crystal & space group & case & functional & remark & result \\
\hline
Ta2WTiC2 & No. 6 & - & PBEsol & - & volume per atom 13.0 Å^3/atom \\
RbNaS & P-6m2 & - & MACE-MPA-0 (machine-learned potential) & - & B0 20 GPa \\
MnFeZn4 & No. 123 & - & PBEsol & - & B0 122 GPa \\
Zr6Mn2FeRh3 & Cmmm & - & MACE-MPA-0 (machine-learned potential) & - & GH 51.44 GPa; aggregate Young's modulus Y (VRH) 137.3 GPa; maximum zone-centre phonon frequency ω_max of the modelled cell 215.4 1/cm; E_mix (ref. Zr2MnRh and Zr2FeRh, both P4/mmm) -2.839 meV/atom; Poisson's ratio νH in the Hill approximation 0.335; isotropic aggregate VP 4.980 km s⁻¹ \\
calcium peroxide & No. 15 & (001) biaxial strain, ε = -1.5% & TASK & - & theoretical band gap Eg 4.12 eV \\
AgRbK2OI2 & No. 107 & - & HSE06 & - & volume per atom 35.9 Å^3/atom \\
titanium(IV) sulfide & No. 136 & - & GFN1-xTB (tight binding) & doubtful: it relaxed to a cell whose proportions differ from the given one's by over 8%; without LO-TO splitting & highest Γ-point phonon frequency 376 1/cm \\
TiNbMoSi6 & No. 3 & - & PBEsol & - & B0 186 GPa \\
SrMgZnAl2 & No. 119 & - & r²SCAN & - & ab-plane electron-phonon resistivity at 300 K 16.62 micro-ohm cm; c-axis resistivity due to electron-phonon scattering at 300 K 11.97 micro-ohm cm; electron-phonon coupling parameter 0.367; electron mean free path (EMFP) at 300 K 10.09 nm \\
AuMg5 & No. 189 & - & HISS+SOC & - & theoretical band gap Eg 0.00 eV \\
BeZn2S3 & Imm2 & - & LDA & - & B0 91 GPa \\
Sc4Zr & I4/m & - & LDA & - & theoretical band gap Eg 0.00 eV \\
LaSc2Si3 & P4/mmm & - & rMS-RPBEl & - & volume per atom 20.3 Å^3/atom \\
Nb2WAlC2 & No. 186 & - & PET-OMAD-S (machine-learned potential) & - & volume per atom 12.8 Å^3/atom \\
Y2TiIn2 & Immm & on the lattice of Y2ScIn2 & r²SCAN & - & DOS within ~0.2 eV of EF 0.460 states/eV per atom; spin polarisation of the electronic states near the Fermi level 42.64 %; largest single-site spin moment (m_max) 1.522 Bohr magnetons; unscreened plasma energy averaged over polarisation directions 2.318 eV; product of resistivity and electron mean free path, averaged over directions 37.51 10⁻¹⁶ Ω m² \\
Cr3N & No. 187 & - & PET-OMat-S (machine-learned potential) & without LO-TO splitting & highest Γ-point phonon frequency 558 1/cm \\
Ta2WCo & No. 225 & - & PBEsol & - & magnetic moment 0.24 μ_B/atom \\
Co3Ag2Cu & No. 12 & using the Co3Ag2Al cell parameters & PBEsol & - & average nearest-neighbor distance ⟨dNN⟩ 2.501 Å; mean bond length between the Cu site and its 12 nearest neighbours 2.729 Å \\
ScInN2 & No. 141 & (001) biaxial strain, ε = +1.5% & PET-MAD-S 1.6+D3(BJ) (machine-learned potential) & - & strain energy 5.445 meV/atom; mean in-plane stress σ∥ (positive = tensile) 4.746 GPa \\
GaSiO3 & P-31m & +2.25% shear strain between [0001] and [11-20] & DSH & - & theoretical minimum vertical band gap 6.976 eV \\
LaCuO3 & No. 40 & - & PBEsol & doubtful & average high-frequency dielectric constant 7.263; orientationally averaged refractive index in the long-wavelength limit 2.695 \\
IGZO & No. 160 & at p = 5 GPa & G0W0+BSE & - & refractive index at 589 nm including excitonic effects 2.000 \\
LaAlCl6 & No. 225 & - & evGW@r²SCAN & - & theoretical band gap Eg 7.93 eV \\
zinc-blende aluminum arsenide & No. 216 & (111) biaxial strain, ε = +1% & r²SCAN & - & strain energy 2.424 meV/atom; mean in-plane stress σ∥ (positive = tensile) 1.681 GPa \\
GaBP2 & No. 115 & at p = 4 GPa & GW (G0W0 from r²SCAN) & - & theoretical minimum vertical band gap 1.543 eV \\
Rb2CdF4 & I4/mmm & -0.8% biaxial strain in the (001) plane & SevenNet-0 (machine-learned potential) & - & strain energy 0.599 meV/atom; mean in-plane stress σ∥ (positive = tensile) -0.608 GPa \\
RbCdYF6 & No. 149 & - & PBEsol & - & effective mass of electrons 0.65 mₑ \\
CsRb2Ir3S6 & No. 8 & - & vdW-DF & - & theoretical minimum vertical band gap 1.484 eV \\
Ca2YS3 & P-3m1 & -3% uniaxial strain along [0001] & PBEsol & - & lowest q = 0 optical phonon frequency ν_opt (minus sign if imaginary) 126.6 1/cm \\
BeCd3Se2Te2 & Pmm2 & on the lattice of BeHg3Se2Te2 & HSE12s & - & theoretical minimum vertical band gap 1.529 eV \\
Y3Zn2Ga & No. 164 & - & AM05 & doubtful: it includes the strain energy of another functional's geometry & enthalpy of formation -0.42 eV atom⁻¹ \\
SiSSe & No. 46 & (010) biaxial strain, ε = +2% & r²SCAN+D3(BJ) & - & strain energy 3.552 meV/atom; mean in-plane stress σ∥ (positive = tensile) 1.079 GPa \\